DFT results

[r2SCAN] orthorhombic Nb1 O5 P1 (Pna21, No. 33): nearest neighbours (P–O) = 1.52 Å, nearest neighbours (Nb–O) = 1.89 Å
[r²SCAN+rVV10] trigonal Se2 Sr3 Te1 (P-3m1, No. 164): nearest neighbours (Sr–Se) = 3.15 Å, nearest neighbours (Sr–Te) = 3.28 Å
[r2SCAN] tetragonal Ca1 Li2 O4 Si1 (I-42m, No. 121): nearest neighbours (Si–O) = 1.64 Å, nearest neighbours (Li–O) = 1.95 Å, nearest neighbours (Ca–O) = 2.39 Å
[r2SCAN] Ba3MgTaNbO9 (P3m1): nearest neighbours (Nb–O) = 1.92 Å, nearest neighbours (Ta–O) = 1.93 Å, nearest neighbours (Mg–O) = 2.11 Å, nearest neighbours (Ba–O) = 2.88 Å
[r²SCAN+U] cubic Ba2 Fe1 O6 Ru1 (Fm-3m, No. 225): nearest neighbours (Ru–O) = 1.97 Å, nearest neighbours (Fe–O) = 2.04 Å, nearest neighbours (Ba–O) = 2.84 Å
[r2SCAN] tetragonal As1 Ca1 Pt1 (I41md, No. 109): nearest neighbours (Pt–As) = 2.41 Å, nearest neighbours (Ca–As) = 3.19 Å
[r2SCAN] tetragonal Ag2 As2 Ba1 (I4/mmm, No. 139): nearest neighbours (As–As) = 2.60 Å, nearest neighbours (Ag–As) = 2.74 Å, nearest neighbours (Ba–As) = 3.49 Å
[r2SCAN] orthorhombic Eu1 F3 (Pnma, No. 62): nearest neighbours (Eu–F) = 2.34 Å
[r²SCAN+U] orthorhombic Mn1 O6 Pd3 (Cmmm, No. 65): nearest neighbours (Pd–O) = 1.96 Å, nearest neighbours (Mn–O) = 2.19 Å
[r2SCAN] Nb7B6C3 (Cmmm): nearest neighbours (B–B) = 1.80 Å, nearest neighbours (Nb–C) = 2.14 Å, nearest neighbours (Nb–B) = 2.35 Å
[r²SCAN+U+rVV10] trigonal Br2 Mn1 (P-3m1, No. 164): nearest neighbours (Mn–Br) = 2.70 Å
[r2SCAN] BaPd2O3 (I41/amd): nearest neighbours (Pd–O) = 2.00 Å, nearest neighbours (Ba–O) = 2.65 Å
[r2SCAN] tetragonal Cd1 Mg1 S2 (P-4m2, No. 115): nearest neighbours (Mg–S) = 2.45 Å, nearest neighbours (Cd–S) = 2.54 Å
[r2SCAN] hexagonal WC (P-6m2): nearest neighbours (W–C) = 2.20 Å
[r2SCAN] Ta2Ni3S8 (Pbam): nearest neighbours (Ni–S) = 2.20 Å, nearest neighbours (Ta–S) = 2.41 Å
[r2SCAN] triclinic Ba2 Cu2 F12 Rh1 (P-1, No. 2): nearest neighbours (Cu–F) = 1.85 Å, nearest neighbours (Rh–F) = 1.93 Å, nearest neighbours (Ba–F) = 2.69 Å
[r2SCAN] PbSbO2Cl (Cmcm): nearest neighbours (Sb–O) = 2.10 Å, nearest neighbours (Pb–O) = 2.52 Å, nearest neighbours (Pb–Cl) = 3.14 Å
[r²SCAN+U] orthorhombic Ba1 Co4 O7 Y1 (Cmc21, No. 36): nearest neighbours (Co–O) = 1.85 Å, nearest neighbours (Y–O) = 2.22 Å, nearest neighbours (Ba–O) = 2.79 Å
[r2SCAN] monoclinic B2 Ba2 Cd1 O6 (C2/m, No. 12): nearest neighbours (B–O) = 1.38 Å, nearest neighbours (Cd–O) = 2.27 Å, nearest neighbours (Ba–O) = 2.76 Å
[r2SCAN] tetragonal Ag1 Bi1 Cr4 O14 (I4, No. 79): nearest neighbours (Cr–O) = 1.59 Å, nearest neighbours (Bi–O) = 2.38 Å, nearest neighbours (Ag–O) = 2.39 Å
[r2SCAN] trigonal C6 Mn2 N6 Ru1 (P-31m, No. 162): nearest neighbours (C–N) = 1.17 Å, nearest neighbours (Ru–C) = 2.00 Å, nearest neighbours (Mn–N) = 2.24 Å
[r2SCAN] tetragonal Cr5 Mg1 S8 (I-4m2, No. 119): nearest neighbours (Cr–S) = 2.38 Å, nearest neighbours (Mg–S) = 2.41 Å
[r²SCAN+rVV10] trigonal Hf1 Mo2 O8 (P-3m1, No. 164): nearest neighbours (Mo–O) = 1.70 Å, nearest neighbours (Hf–O) = 2.06 Å
[r2SCAN] monoclinic Cu1 O6 Se2 Sr1 (C2/c, No. 15): nearest neighbours (Se–O) = 1.67 Å, nearest neighbours (Cu–O) = 1.92 Å, nearest neighbours (Sr–O) = 2.58 Å
[r2SCAN] cubic Ca1 Co4 Cu3 O12 (Im-3, No. 204): nearest neighbours (Cu–O) = 1.84 Å, nearest neighbours (Co–O) = 1.89 Å, nearest neighbours (Ca–O) = 2.51 Å
[r2SCAN] monoclinic O5 Sc2 Sr2 (C2/m, No. 12): nearest neighbours (Sc–O) = 1.95 Å, nearest neighbours (Sr–O) = 2.47 Å
[r2SCAN] rhombohedral C1 Se1 Y2 (R-3m, No. 166): nearest neighbours (Y–C) = 2.55 Å, nearest neighbours (Y–Se) = 2.92 Å
[r2SCAN] trigonal Ca5 Nb4 O15 (P-3m1, No. 164): nearest neighbours (Nb–O) = 1.86 Å, nearest neighbours (Ca–O) = 2.33 Å
[r2SCAN] monoclinic Li1 O5 Si1 Ta1 (C2/c, No. 15): nearest neighbours (Si–O) = 1.63 Å, nearest neighbours (Li–O) = 1.91 Å, nearest neighbours (Ta–O) = 1.95 Å
[r2SCAN] monoclinic Cu2 F6 La1 (C2/m, No. 12): nearest neighbours (Cu–F) = 1.95 Å, nearest neighbours (La–F) = 2.34 Å
[r2SCAN] cubic In2 O4 Sr1 (Fd-3m, No. 227): nearest neighbours (In–O) = 2.21 Å, nearest neighbours (Sr–O) = 2.35 Å
[r2SCAN] Ac (Fm-3m): nearest neighbours (Ac–Ac) = 4.03 Å